First-principles data

| crystal | symmetry | case | method | result |
|---|---|---|---|---|
| C5H13Cl3N2Zn | #4 | under 4 GPa | HSE06+D3 | calculated Eg 6.96 eV |
| Co3Ga2In2 | #166 | -1.5% equibiaxial strain in (10-10) | PET-OMat-S (machine-learned potential) | V/N 15.1 Å3/atom |